LAK gives Nb2Cd3SbP3 (R3m) (remark: doubtful: it includes the strain energy of another functional's geometry) an enthalpy of mixing ΔH_mix from the P-43m end members Nb2Cd3P4 and Nb2Cd3Sb4 of -9.025 meV per atom.